Within PBE+D3(BJ), a neutral aluminum interstitial in Al₃As₂Sb in P3m1 (48-atom supercell, referenced to the pure elements) (remark: doubtful: it includes the strain energy of another functional's geometry) is found to have a defect formation energy of 2.10 eV.

A neutral strontium monovacancy in SrCu₄As₂ in R3̄m (28-atom supercell, referenced to the pure elements) was studied in PBE, where its defect formation energy equals 2.59 eV.

Within PBE, neutral antisite silicon on the platinum sublattice in MnP-type PtSi (32-atom supercell, Pt-rich conditions) is found to have a defect formation energy of 4.36 eV.

Within PBE, a neutral oxygen monovacancy (site 2 of 4) in ordered LuSi₂Ta₀.₅Nb₀.₅O₈ in P4̄m2 (24-atom supercell, referenced to the pure elements) is found to have a defect formation energy of 5.22 eV.